{"compound": "cubic Cs₃Bi (cesium bismuthide)", "space_group": "Fm3̄m, #225", "method": "DFT-r2SCAN", "volume [Å^3/atom]": 51.4}
{"compound": "cubic NiSiP", "space_group": "P2₁3, #198", "method": "DFT-r2SCAN", "mass per unit volume [g/cc]": 4.67, "energy relative to the most stable decomposition products [meV atom⁻¹]": 269, "E_coh per atom [eV atom⁻¹]": 4.37, "Fermi-level density of states [per eV per atom]": 0.59}
{"compound": "hexagonal BaInO₂Cl", "space_group": "P6̄m2, #187", "method": "r²SCANh", "calculated smallest direct band-gap energy Eg,dir [eV]": 3.63, "mass per unit volume [g/cc]": 4.61, "energy relative to the most stable decomposition products [meV atom⁻¹]": 517}
{"compound": "monoclinic V₂NF", "space_group": "P2₁/c, #14", "method": "DFT-r2SCAN", "total magnetic moment per atom [μ_B/atom]": 0.00}
{"compound": "orthorhombic Ag₂Mg₃S₄", "space_group": "I222, #23", "method": "DFT-PBE", "volume [Å^3/atom]": 23.6}
{"compound": "cubic YHg", "space_group": "Pm3̄m, #221", "method": "DFT-r2SCAN", "total magnetic moment per atom [μ_B/atom]": 0.00}
{"compound": "orthorhombic Sr₂CoGaO₅", "space_group": "Ima2, #46", "method": "DFT-r2SCAN", "ΔEf [eV atom⁻¹]": -2.34}
{"compound": "orthorhombic LiTiCl₃", "space_group": "Fddd, #70", "method": "r²SCAN+U+rVV10", "ΔEf [eV atom⁻¹]": -1.94}